{"formula": "Cs3Pd6Se8", "sg": "Amm2", "xc": "DFT-PBEsol", "enthalpy of formation [eV/atom]": -0.63}
{"formula": "Sc2Si2B", "sg": "Cmcm", "xc": "DFT-r2SCAN", "enthalpy of formation [eV/atom]": -0.66}